Within HSE06 on r2SCAN geometries, an O atom (neighbours Ga at 1.89 Å (which has 4 O), Zn at 1.97 Å (3 O), In at 2.24 Å (6 O), In at 2.50 Å (6 O); 3.17 Å from the defect) at an O vacancy (charge +1; the missing O was bonded to 2 In, 1 Ga and 1 Zn; nearest metals Zn at 1.9 Å, In at 2.2 Å, Ga at 2.4 Å, In at 2.6 Å and Zn at 3.1 Å) in amorphous 2:1:2 indium-gallium-zinc oxide (remark: a learned potential made the glass; it may ionize in a larger cell; this form is never the stable one in HSE06) is found to have a local s spin magnetization inside the PAW sphere of 0.007 electrons and a p component of the local spin magnetization in the PAW sphere of 0.024 electrons.

Within r2SCAN, an O atom (neighbours In at 2.09 Å (which has 5 O), In at 2.20 Å (6 O), In at 2.36 Å (5 O), In at 2.50 Å (6 O); 3.47 Å from the defect) at an O vacancy holding one H (charge 0; as H on metal; the missing O was bonded to 1 In, 1 Ga and 2 Zn; nearest metals Zn at 1.7 Å, In at 2.1 Å, Ga at 2.3 Å, Zn at 2.4 Å and In at 3.4 Å) in a-InGaZnO4 model prepared by cooling at 270 K/ps (remark: a learned potential made the glass; it may ionize in a larger cell; this form is never the stable one in HSE06) is found to have a local s spin magnetization inside the PAW sphere of 0.005 electrons and a p component of the local spin magnetization in the PAW sphere of 0.042 electrons.